Calculated properties

| formula | space group | case | method | remark | result |
|---|---|---|---|---|---|
| amorphous InZnO_x (In/Zn = 1/1) | - | O atom (of a hydroxyl; neighbours Zn at 1.97 Å (which has 4 O), Zn at 2.06 Å (4 O), Zn at 2.46 Å (5 O); H at 1.024 Å; 1.02 Å from the defect) at interstitial H (charge +1; as a hydroxyl; nearest metals Zn at 2.2 Å, Zn at 2.3 Å, In at 2.4 Å, Zn at 2.8 Å and In at 2.9 Å) | LAK with a full core hole on r2SCAN geometries | such values missed their lab check; a learned potential made the glass | O K-edge absorption onset shift relative to the same atom without the defect 1.35 eV; O K-edge XAS spectral centroid relative to that of the same atom in the absence of the defect 1.09 eV |
| reactant complex of the gas-phase reaction Al(CH3CH(CH3)O)(CH3)2 + Si(NH2)(OSiH3)3 → Al(NHSi(OSiH3)3)(CH3)2 + CH3CH(CH3)OH | - | singlet; second reactant: a molecular model of an amino group on oxide; surface modeled: silicon oxynitride | ωB97X-D3(BJ) | - | H–O separation for the bond created by the reaction 3.25 Å; H–O Mayer BO (bond made in the reaction) 0.00 |
| AlH2(CH3CH(CH3)O) on the Al-termination of Al3Ti(110) | - | - | r2SCAN+rVV10//rev-vdW-DF2 | the same calculation in rev-vdW-DF2 missed its lab check | adsorption energy ΔE_ads (exothermic negative) -2.66 eV; formation energy referenced to solid Al and gas-phase CH4, H2O and H2 -0.07 eV |
| hydroxylated monoclinic ZrO2 (-111) surface with a bridging OH density of 4.5 nm⁻² | - | reaction C3H9OSi* + H2 → C3H10OSi + H* at a full inhibitor layer of (dimethylamino)trimethylsilane (bound by SiMe3(NMe2) + H* → SiC3H9* + C2H7N; 3.0 per nm²), 1.33 nm² supercell, gas pressure 10 Pa | transition-state theory on rev-vdW-DF2//r2SCAN+rVV10 | r2SCAN+rVV10 missed its lab check on layers' densities and losses; a higher saddle may lie on the way; a lower path may exist | base-10 logarithm of the per-site net rate in s⁻¹ at 150 °C, assuming no competing reactions -14.9; base-10 logarithm of the per-site net rate in s⁻¹ at 250 °C, assuming no competing reactions -10.4; base-10 logarithm of the per-site net rate in s⁻¹ at 350 °C, assuming no competing reactions -7.5; base-10 logarithm of the per-site net rate in s⁻¹ at 450 °C, assuming no competing reactions -5.6 |
| AlOF (amorphous) | - | ligand transfer F* + SiCl4 → Cl* + SiFCl3, which hands Cl to a top Al atom (originally bonded to 4 F and 2 O), simulation cell with a 1.39 nm² cross-section parallel to the surface | HSE06-D3(BJ)//r2SCAN+rVV10 | not checked against measurements; one site of one small amorphous model; the starting site has a lower form | adsorption energy E_ads prior to reaction, with negative values for exothermic adsorption -0.60 eV; reaction energy ΔE = E(separated products) − E(separated reactants) -0.24 eV; reaction energy to the adsorbed products, referenced to the separated reactants, excluding desorption -1.00 eV; product desorption energy 0.76 eV |
| 2×1 reconstruction of Si(100) saturated with one Cl per dimer atom, compared against amorphous SiO2 carrying 4.1 OH per nm² | - | initial uptake of Si2H6 with no inhibitor, 10 Pa precursor partial pressure | transition-state theory on rev-vdW-DF2//r2SCAN+rVV10 (no better than guessing on published processes) | this method missed its lab check on sticking probabilities; first steps on ideal surfaces, not a film's selectivity; one patch of a glass that a learned potential made; the limits are for a further step that takes 1 s or no time; the slab has a lower form; this approach missed its lab check on selectivity; uptake on Cl-terminated Si is rough | lower limit on log10 of the uptake rate on Cl-terminated Si normalized to that on SiO2 at 400 °C -7.5; lower limit on log10 of the uptake rate on Cl-terminated Si normalized to that on SiO2 at 500 °C -6.4; lower limit on log10 of the uptake rate on Cl-terminated Si normalized to that on SiO2 at 600 °C -5.5; upper bound of log₁₀ of the uptake rate on chlorine-terminated silicon relative to SiO2 at 400 °C -1.5; upper bound of log₁₀ of the uptake rate on chlorine-terminated silicon relative to SiO2 at 500 °C -1.1; upper bound of log₁₀ of the uptake rate on chlorine-terminated silicon relative to SiO2 at 600 °C -0.9 |
| alpha-GeSe | Pnma | In on Ge's site | HSE06 hybrid DFT | - | shortest In–Se bond length, q = +1 2.67 Å; Δr(In) from the lattice site, q = +1 0.50 Å; shortest In–Se bond length, q = 0 2.72 Å; Δr(In) from the lattice site, q = 0 0.30 Å; shortest In–Se bond length, q = -1 2.83 Å; Δr(In) from the lattice site, q = -1 0.39 Å |
| F_O in amorphous In-Ga oxide (In:Ga = 1:2) | - | threefold O site in the pristine host with Ga at 1.78 Å and In at 2.05 and 2.12 Å, EF = EC, ½F2 and ½O2 as references | DD-PBE0 | a learned potential made the glass; not checked against measurements; one site in one model; includes a lasting rearrangement of the glass | formation energy in charge state -1 -0.42 eV |
| monoclinic (P21/c) HfO2 with N on 3.12% of the anion sites and F on 3.12% of the anion sites | - | no external stress, supercell composition Hf32O60N2F2 | r2SCAN meta-GGA | not checked against measurements | shortest pseudocubic lattice parameter 5.129 Å; bpc (apc ≤ bpc ≤ cpc) 5.179 Å; longest edge of the pseudocubic cell 5.302 Å |
| amorphous InZnO_x (In/Zn = 1/5) | - | O atom (bonded to 1 In and 2 Zn; to 1 In and 3 Zn without the defect; 3.56 Å from the defect) at an O vacancy holding two H (charge 0; as two H on metals; the missing O was bonded to 3 In; nearest metals In at 2.0 Å, In at 2.3 Å, In at 2.8 Å, Zn at 3.5 Å and Zn at 3.6 Å) | r2SCAN meta-GGA | such values missed their lab check; a learned potential made the glass | electric quadrupole coupling constant C_Q of the O-17 nucleus 4.03 MHz; electric-field-gradient (EFG) asymmetry η 0.55 |
| Ti-doped t-HfO2 (P42/nmc, 6.25% Ti on cation sites) | - | in-plane cell vectors of the polar phase's (111) plane scaled by +3% biaxial strain, own orientation of lowest energy, one special quasi-random Hf30Ti2O64 cell | r2SCAN meta-GGA | not checked against measurements; the tetragonal cell is distorted, and is tetragonal only on average | shortest pseudocubic lattice parameter 5.067 Å; bpc (apc ≤ bpc ≤ cpc) 5.105 Å; longest edge of the pseudocubic cell 5.254 Å |
| Si(111) terminated with one H per outermost Si atom | - | etch step H(g) → H (on the site's own Si), with the surface's Si-Si (the named bond) parted, which frees SiH2(OH)2 (the first reaction of H• near the Si-Si back bond of (*Si)SiH(OH)2), simulation cell with a 1.15 nm² cross-section parallel to the surface | RPBE//r2SCAN+rVV10 | not checked against measurements | adsorption energy E_ads prior to reaction, with negative values for exothermic adsorption 0.09 eV |
| reaction of adsorbed Al(CH3)2 with adsorbed MoF5 to form adsorbed Al(CH3)2F and MoF4 on Mo(110) | - | - | harmonic transition-state theory on optB88-vdW//rev-vdW-DF2 | the same calculation in rev-vdW-DF2 missed its lab check on barriers; only an estimate, as no saddle converged | log10 k_fwd (s⁻¹ per site, unit coverages) at 200 °C 12.9; log10 k_fwd (s⁻¹ per site, unit coverages) at 300 °C 12.8; log10 k_fwd (s⁻¹ per site, unit coverages) at 400 °C 12.7 |
| GaH2⁻ formation by electron attachment to gas-phase GaH2Cl with loss of a neutral chlorine atom | - | - | PBE0-D3(BJ)//ωB97X-D3(BJ) | not checked against measurements | thermochemical threshold at 0 K 3.39 eV |
| dissociation of adsorbed SiI3 into adsorbed SiI2 and I on the Ni/Si-terminated NiSi(111) surface | - | - | harmonic transition-state theory on RPBE//rev-vdW-DF2 | - | log10 kf(200 °C) in s⁻¹ 11.7; log10 kf(300 °C) in s⁻¹ 11.8; log10 kf(400 °C) in s⁻¹ 11.9 |
| low quartz (O2Si) | - | Nb_Si, total magnetic moment 0 μB for q = +1 and 1 μB for q = 0 | HSE06 hybrid DFT | the carrier changes its orbital on the way; such barriers missed their lab check, and real ones can be far lower | nonradiative electron capture barrier in the Marcus approximation, charge state +1 before capture 0.46 eV; classical hole capture barrier at charge 0 from the configuration coordinate diagram 2.25 eV; Marcus barrier for valence-band hole capture by the 0 charge state 1.86 eV |
| shorted metal-ferroelectric-metal structure of Pca2_1 Hf0.5Zr0.5O2(111) with Ru(0001) as top and bottom electrodes | - | 6 cation planes thick, ordered alloy, hcp Ru strained to fit the film, abrupt single-domain model, polarization counted from cubic fluorite, with Si in place of all the outermost cations at its top interface | PBEsol on r2SCAN+rVV10 geometries | not checked against measurements; such voltages were far off in lab checks, mostly with the wrong sign | internal bias voltage at zero displacement field (top minus bottom electron barrier height) 0.05 V |
| first activated complex formed as H3PO4 splits the gallium–oxygen bond of GaF2(H2O)-OGa(OH)2(H2O) (a cluster mimicking Ga2O3) in aqueous solution | - | 3 further explicit waters, etchant at 1 mol/L, a path on which the metal first binds the new group; at this point: Ga-O forms | ωB97M-V/SMD//B3LYP-D4 | - | Ga-O WBO (bond to leaving group) 0.45; IAO charge on the central Ga atom 1.41 e; IAO partial charge of the leaving oxygen atom -0.81 e; Wiberg bond order (WBO) of the forming gallium–oxygen bond 0.10 |
| bare AlN (10-10) substrate | - | reacted MoO2Cl2 (split into ClMoO2 (on Al and N) and Cl (on Al)), surface coverage 1.08 nm⁻² | r2SCAN on r2SCAN+rVV10 geometries | other products may be lower | adsorbate-induced VL shift vs. the surface before adsorption 1.50 eV |
| gas-phase reaction NbCl4 → NbCl3 + Cl | - | - | PBE0-D3(BJ) | not checked against measurements | 298 K enthalpy of reaction 402.4 kJ/mol; ΔrS(298 K, 1 bar) 142 J/(mol K) |
| SiMe3F adsorbed on Ru(0001), with a full layer of H in fcc hollows | - | coverage 0.99 × 10¹⁴ cm⁻², molecular state | r2SCAN+rVV10 | - | min. nonbonded d(F···Ru), F in adsorbate, Ru in surface 3.26 Å |
| reaction Ru(CO)3(PF3)(g) → Ru(CO)3(g) + PF3(g) | - | - | B2GP-PLYP-D3(BJ)//ωB97X-D3(BJ) | not checked against measurements | bond dissociation energy at 0 K 1.82 eV |
| interstitial C at the metastable form of the coincidence interface of RuAl(110) with O-terminated α-quartz SiO2(0001) | - | most stable interstitial configuration, interfacial area of 1.26 nm² per solute, 10:6 surface-cell matching, rotated 0°, strains of 1.1% and -1% applied to SiO2 | r2SCAN meta-GGA | not checked against measurements; an idealized interface, with no sites tried inside the SiO2; the partner has distorted; the clean interface may be only metastable; the host has moments that may be an artifact; the interface was relaxed in a higher electronic state | energy change on segregation from an interstitial site in bulk RuAl (negative if energetically favourable) -1.14 eV |
| gas-phase dissociation BH3(CO)⁺ (rearranged) → BH3 + CO⁺ | - | - | ωB97M-V//ωB97X-D3(BJ) | not checked against measurements | D(0 K) 4.72 eV |